DFT results

1. orthorhombic Mg5Ga2 (pentamagnesium digallide) (Ibam, no. 72): r²SCAN bulk modulus B0 50 GPa
2. triclinic NiV4P6O24 (P-1, no. 2): r2SCAN+U bulk modulus B0 110 GPa
3. monoclinic CuTi2Si2 (C2/m, no. 12): r²SCAN bulk modulus B0 158 GPa
4. orthorhombic In4NiSr (Cmcm, no. 63): PBEsol bulk modulus B0 58 GPa
5. hexagonal SnCuTb3Se7 (P63, no. 173): r2SCAN+rVV10 bulk modulus B0 58 GPa
6. monoclinic CdPbAg2Te3S (Cm, no. 8): r2SCAN+rVV10 bulk modulus B0 43 GPa
7. orthorhombic Ni2LaAsN (Cmcm, no. 63): r²SCAN bulk modulus B0 148 GPa
8. orthorhombic Sn5Pt3Nd2 (Cmc21, no. 36): r²SCAN bulk modulus B0 102 GPa
9. monoclinic TiMnO4 (P21/c, no. 14): r2SCAN+U bulk modulus B0 235 GPa
10. monoclinic TiMgSm2O6 (P21/c, no. 14): r2SCAN+U bulk modulus B0 173 GPa
11. orthorhombic ordered Sr0.5Ca0.5Zn (Pmc21, no. 26): r²SCAN bulk modulus B0 30 GPa
12. Ni2TiO4 (Fd-3m): r2SCAN+U bulk modulus B0 196 GPa